O-decorated Σ5(001) twist GB in fcc-Rh, at interstitial sites, 2.77 atoms nm⁻² of solute
functional: r²SCAN + Landauer transport
remark: this method missed its lab check on pure metals' clean boundaries; may not be converged
specific resistance added to the clean boundary's: 0.006 fΩ m²
specific resistance: 0.404 fΩ m²
mean electron reflection probability: 49.0 %
Landauer conductance per area: 1.214 ×10¹⁵ S/m²

Ti_Ni substitution at the Σ3 (111)[1-10] STGB in CsCl-type NiAl, number of solute atoms per unit GB area = 1.76 nm⁻²
functional: PBEsol + Landauer transport
remark: the same calculation in r2SCAN missed its lab check on pure metals' clean boundaries; may not be converged
specific resistance added to the clean boundary's: 0.611 fΩ m²
specific resistance: 1.29 fΩ m²
mean electron reflection probability: 58.3 %
Landauer conductance per area: 0.4520 ×10¹⁵ S/m²

Ru_Al substitutional defect at the Σ11 (113)/[1-10] symmetric tilt GB in L1₂ Al3Sc, number of solute atoms per unit GB area = 1.81 nm⁻²
functional: LAK + Landauer transport
remark: the same calculation in r2SCAN missed its lab check on pure metals' clean boundaries; the solute hardly binds there; the solute's site lies off the boundary plane; the functionals differ widely on the added resistance; may not be converged
specific resistance added to the clean boundary's: 0 fΩ m²
specific resistance: 1.77 fΩ m²
mean electron reflection probability: 50.3 %
Landauer conductance per area: 0.2840 ×10¹⁵ S/m²

Cu at the Σ9 (114)[1-10] symmetric tilt grain boundary in fcc Ir, Ir-site substitution, solute areal density 3.19 nm⁻²
functional: PBEsol + Landauer transport
remark: the same calculation in r2SCAN missed its lab check on pure metals' clean boundaries; a lower structure may exist; may not be converged
specific resistance added to the clean boundary's: 0.045 fΩ m²
specific resistance: 0.588 fΩ m²
mean electron reflection probability: 54.8 %
Landauer conductance per area: 0.9326 ×10¹⁵ S/m²

Ru at the Σ11 (332)[1-10] STGB of Cu (fcc), Cu-site substitution, solute areal density 3.34 nm⁻²
functional: r²SCAN + Landauer transport
remark: this method missed its lab check on pure metals' clean boundaries; may not be converged
specific resistance added to the clean boundary's: 0.217 fΩ m²
specific resistance: 0.400 fΩ m²
mean electron reflection probability: 31.0 %
Landauer conductance per area: 0.7751 ×10¹⁵ S/m²

S_i in bcc Mo at the asymmetric Σ75 GB (3 -4 0)/(2 -11 10), 52.2°, site 49 of 93, sorted from most to least stable with an ML potential, 0.67 solute atoms nm⁻²
functional: PBEsol + Landauer transport
remark: the same calculation in r2SCAN missed its lab check on pure metals' clean boundaries
specific resistance added to the clean boundary's: 0.042 fΩ m²
specific resistance: 0.948 fΩ m²
mean electron reflection probability (incident from the (3 -4 0) grain): 53.9 %
mean electron reflection probability (incident from the (2 -11 10) grain): 53.2 %
Landauer conductance per area: 0.5647 ×10¹⁵ S/m²